formula  symmetry  system  method  surface energy σ [J/m2]
epsilon-Ti2N  P42/mnm  (100) surface, 4.9 Å film  DFT (PBEsol)  2.93
PdTeSe  P3m1  (11-20) surface, 3.9 Å film  DFT (PBEsol)  0.60